Co (space group P63/mmc), randomly placed Si atoms on Co sites, 12.0 per 100 lattice sites, begun with parallel moments
functional: PBEsol
shortest Si–Si distance: 2.46 Å
minimum Si–Co nearest-neighbor distance: 2.28 Å
shortest Co–Co distance: 2.35 Å

tungsten silicide W₅Si₃ (space group No. 140), randomly distributed Si vacancies, 6.2 per 100 lattice sites, or 17% of the Si sites
functional: PBEsol
shortest Si–Si distance: 2.43 Å
minimum Si–W nearest-neighbor distance: 2.44 Å
shortest W–W distance: 2.41 Å

ruthenium silicide Ru₂Si (space group No. 62), randomly distributed Ru vacancies, 6.2 per 100 lattice sites, or 9% of the Ru sites
functional: PBEsol
shortest Si–Si distance: 2.76 Å
minimum Si–Ru nearest-neighbor distance: 2.27 Å
shortest Ru–Ru distance: 2.51 Å

rhodium silicide Rh₂Si (space group No. 62), Rh randomly substituted for Si, 6.2 per 100 lattice sites, or 19% of the Si sites
functional: PBEsol
remark: the perfect host distorts too
shortest Si–Si distance: 3.22 Å
minimum Si–Rh nearest-neighbor distance: 2.35 Å
shortest Rh–Rh distance: 2.48 Å

nickel silicide NiSi (space group No. 62), Ni randomly substituted for Si, 3.1 per 100 lattice sites, or 6% of the Si sites
functional: PBEsol
remark: a cell changed shape, which a film might not allow
shortest Si–Si distance: 2.53 Å
minimum Si–Ni nearest-neighbor distance: 2.16 Å
shortest Ni–Ni distance: 2.32 Å

iridium silicide IrSi (space group No. 62), randomly distributed Si vacancies, 3.0 per 100 lattice sites, or 6% of the Si sites
functional: PBEsol
remark: a cell changed shape, which a film might not allow
shortest Si–Si distance: 2.54 Å
minimum Si–Ir nearest-neighbor distance: 2.31 Å
shortest Ir–Ir distance: 2.79 Å

TaN (space group Fm-3m), randomly placed Si atoms on Ta sites, 2.9 per 100 lattice sites, or 6% of the Ta sites
functional: PBEsol
remark: the perfect host distorts too
shortest Si–Si distance: 2.78 Å
minimum Si–Ta nearest-neighbor distance: 2.82 Å
minimum Si–N nearest-neighbor distance: 1.72 Å
shortest Ta–Ta distance: 2.76 Å
minimum Ta–N nearest-neighbor distance: 2.10 Å
shortest N–N distance: 2.56 Å

amorphous Mo5Si3, melt-quenched
functional: PBEsol
remark: a learned potential made the glass
shortest Si–Si distance: 2.31 Å
d_min(Si–Mo): 2.32 Å
shortest Mo–Mo distance: 2.39 Å

cobalt silicide CoSi (space group No. 198), Co randomly substituted for Si, 12.0 per 100 lattice sites, or 24% of the Si sites, begun with parallel moments
functional: PBEsol
shortest Si–Si distance: 2.63 Å
minimum Si–Co nearest-neighbor distance: 2.21 Å
shortest Co–Co distance: 2.27 Å

amorphous phase of Ta₄₈Si₁₂N₄₀, melt-quenched
functional: PBEsol
remark: a learned potential made the glass
shortest Si–Si distance: 2.22 Å
d_min(Si–N): 1.77 Å
d_min(Si–Ta): 2.42 Å
shortest N–N distance: 2.31 Å
d_min(N–Ta): 1.92 Å
shortest Ta–Ta distance: 2.66 Å